DFT results

compound, symmetry, system, method, result
Hf2Ni4ZnGa, P-3m1, -, WC, R at 589 nm 47.47 %; RI at 589 nm 2.740; extinction coefficient k at 589 nm 2.623; RI at 193 nm 1.305; extinction coefficient k at 193 nm 2.268
β′-TaRu, -, "+1% biaxial strain parallel to (100), zero out-of-plane strain", TM, R at 589 nm 51.14 %; RI at 589 nm 4.284; extinction coefficient k at 589 nm 2.674; RI at 193 nm 1.149; extinction coefficient k at 193 nm 3.127
Cu2 Hg1 Se4 Si1, No. 31, -, DFT-PBEsol, R at 589 nm 35.31 %; RI at 589 nm 3.678; extinction coefficient k at 589 nm 0.927; RI at 193 nm 1.927; extinction coefficient k at 193 nm 1.964; absorption edge at α = 10 μm⁻¹ 1.550 eV
Ag5 Mg4 Sc1, No. 123, -, TM, R at 589 nm 65.27 %; RI at 589 nm 1.891; extinction coefficient k at 589 nm 3.663; RI at 193 nm 0.805; extinction coefficient k at 193 nm 1.486
Hf4SnC3, P63/mmc, -, DFT (r2SCAN), R at 589 nm 50.95 %; RI at 589 nm 3.191; extinction coefficient k at 589 nm 2.909; RI at 193 nm 1.692; extinction coefficient k at 193 nm 1.859
Cd3 S3 Sn1 Te1, No. 38, -, revTPSS, R at 589 nm 36.19 %; RI at 589 nm 3.347; extinction coefficient k at 589 nm 1.443; RI at 193 nm 1.419; extinction coefficient k at 193 nm 1.683
Cd5HgO6, C2/m, +0.8% biaxial strain in the (001) plane, DFT (r2SCAN), R at 589 nm 21.73 %; RI at 589 nm 2.642; extinction coefficient k at 589 nm 0.488; RI at 193 nm 1.895; extinction coefficient k at 193 nm 1.050
Mg1 Ru2 Ta1, No. 123, -, optPBE-vdW, R at 589 nm 55.06 %; RI at 589 nm 4.358; extinction coefficient k at 589 nm 3.175; RI at 193 nm 1.209; extinction coefficient k at 193 nm 2.577